Simulation summary

DD-PBE0 predicts that the Cl_O defect in a-In-Ga-O (In/Ga = 1/1) (O site, originally CN = 3 with r(O–Ga) = 1.84, 1.84 Å and r(O–In) = 2.18 Å, EC − EF = 0, w.r.t. ½Cl2 and ½O2) (remark: a learned potential made the glass; not checked against measurements; one site in one model) has a formation energy (charge +1) of 2.58 eV.
r2SCAN+rVV10//rev-vdW-DF2 predicts that SiIN(C(CH3)(NCH3))(CH3) adsorbed on Sc/Si-terminated ScSi(010) (axes c < a < b) (remark: the same calculation in rev-vdW-DF2 missed its lab check; the program warned about an electronic state; some starts fell apart, so it may be short-lived) has a formation energy (against CH4(g), NH3(g), SiH4(g), HI(g) and H2(g)) of 1.61 eV.
optB88-vdW//rev-vdW-DF2 predicts that SiN on Mo(110) (remark: the same calculation in rev-vdW-DF2 missed its lab check) has a formation energy (against NH3(g), SiH4(g) and H2(g)) of -1.64 eV.
rev-vdW-DF2 predicts that Al(CH3)3Cl adsorbed on Co(0001) (remark: this method missed its lab check; a bond is so stretched that an adsorbate may be little more than its pieces; some starts fell apart, so it may be short-lived) has a formation energy (against Al(s), CH4(g), HCl(g) and H2(g)) of -0.82 eV.